| crystal | case | method | remark | separation of the titanium atom from its closest neighbor [angstrom] |
|---|---|---|---|---|
| Ti dissolved interstitially in amorphous silicon nitride SiN:H with 20% H | defect charge 0, energetically preferred site of each cell, arithmetic mean over cells | r2SCAN | this method missed its lab check; the glass is a bond-switching model | 1.90 |